Calculated properties

According to optB88-vdW//r²SCAN+rVV10, Mo(C6H6)2 adsorbed on a full inhibitor layer of bis(dimethylamino)dimethylsilane (bound by SiMe2(NMe2)2 → SiC4H12N* + C2H6N*; 1.3 per nm²), less one molecule per cell, on bare W(110) (1.48 nm² cell) (remark: not checked against measurements; a structure isn't fully relaxed) has an E_ads of the molecule (negative = bound) of -3.27 eV. According to HSE06, migration of the S(N)–v(N) pair in β-N4Si3 in P6_3/m (path: the lowest for long-range travel, charge +2) (remark: a rival form or path lies close; not checked against measurements) has a lowest principal value of the migration dipole tensor, P_saddle − ⟨P_ground⟩ with the ground state averaged over its orientations (positive when it dilates the lattice) of -14.0 eV, a middle eigenvalue of ΔP = P_saddle − ⟨P_ground state⟩, with ⟨ ⟩ the average over orientations (positive for lattice expansion) of -6.7 eV and a largest principal value of the saddle-point elastic dipole tensor relative to the orientationally averaged ground-state dipole tensor (positive for lattice expansion) of 29.8 eV.